Simulation summary

formula, case, theory, remark, result
"In-Ga-Zn oxide (amorphous, 4:2:3 metal atomic ratio)", "O atom (bonded to 1 In and 2 Zn; 3.04 Å from the defect) at an O vacancy holding two H (charge 0; as two H on metals; the missing O was bonded to 3 In and 1 Zn; nearest metals Zn at 2.1 Å, In at 2.2 Å, In at 2.3 Å, In at 2.5 Å and Zn at 3.1 Å)", LAK on r2SCAN geometries, such values missed their lab check; a learned potential made the glass, quadrupole coupling C_Q of ¹⁷O 4.11 MHz
"In-Ga-Zn oxide (amorphous, 1:3:2 metal atomic ratio)", "O atom (bonded to 2 Ga and 1 Zn at 1.82 to 1.99 Å), melt-quench model no. 4, without defects", r2SCAN with semicore states, such values missed their lab check; a learned potential made the glass, quadrupole coupling C_Q of ¹⁷O 5.26 MHz
amorphous In-Ga-Zn oxide (In:Ga:Zn = 3:2:1), "O atom (bonded to 1 In, 1 Ga and 2 Zn at 1.87 to 2.20 Å), defect-free, quenched sample 1", LAK on r2SCAN geometries, such values missed their lab check; a learned potential made the glass, quadrupole coupling C_Q of ¹⁷O -2.15 MHz
"In-Ga-Zn oxide (amorphous, 3:1:1 metal atomic ratio)", "O atom (bonded to 3 In and 1 Zn; 3.09 Å from the defect) at an O vacancy holding one H (charge -1; as H on metal; the missing O was bonded to 2 In and 1 Zn; nearest metals Ga at 1.1 Å, Zn at 1.8 Å, Zn at 2.0 Å, In at 3.3 Å and Zn at 3.4 Å)", LAK on r2SCAN geometries, "such values missed their lab check; a learned potential made the glass; it may ionize in a larger cell; metals trap two of the electrons, and in HSE06 such forms are almost never as stable as charge +1", quadrupole coupling C_Q of ¹⁷O 3.05 MHz
"In-Ga-Zn oxide (amorphous, 2:3:1 metal atomic ratio)", "O atom (bonded to 3 In and 1 Zn at 2.13 to 2.22 Å), melt-quench model no. 1, without defects", HSE06 on r2SCAN geometries, such values missed their lab check; a learned potential made the glass, quadrupole coupling C_Q of ¹⁷O 2.74 MHz
amorphous form of Ga2O3, "O atom (bonded to 3 Ga at 1.79 to 1.94 Å), melt-quench model no. 1, without defects", r2SCAN meta-GGA, such values missed their lab check; a learned potential made the glass, quadrupole coupling C_Q of ¹⁷O 5.00 MHz; field-gradient asymmetry η 0.61
low-density a-InGaZnO4 (ρ = 5.53 g/cm³), "O atom (bonded to 2 Ga and 1 Zn; 2.55 Å from the defect) at an O vacancy (charge +2; the missing O was bonded to 1 Ga and 2 Zn; nearest metals Zn at 2.3 Å, Ga at 2.3 Å, Ga at 3.0 Å, Zn at 3.2 Å and Ga at 3.8 Å)", r2SCAN meta-GGA, "such values missed their lab check; a learned potential made the glass; includes a lasting rearrangement of the glass; the sign means little, as η is near 1", quadrupole coupling C_Q of ¹⁷O 4.46 MHz; field-gradient asymmetry η 0.97
amorphous In-Zn oxide (In:Zn = 1:2), "O atom (bonded to 1 In and 3 Zn; 3.47 Å from the defect) at interstitial H (charge +1; as a hydroxyl; nearest metals Zn at 2.4 Å, Zn at 2.6 Å, Zn at 2.6 Å, Zn at 2.6 Å and Zn at 2.7 Å)", r2SCAN meta-GGA, such values missed their lab check; a learned potential made the glass; the structure isn't a minimum in HSE06, quadrupole coupling C_Q of ¹⁷O -1.27 MHz; field-gradient asymmetry η 0.42